Simulation summary

Fr2SeBr4Cl2 (I4/mmm)
functional: r2SCAN+SOC
r2SCAN gap with the coupling: 2.01 eV

La12Co6Bi (Im-3)
functional: r2SCAN+SOC
magnetic anisotropy constant: 0.14 MJ/m³
magnetic anisotropy energy: 0.079 meV per magnetic atom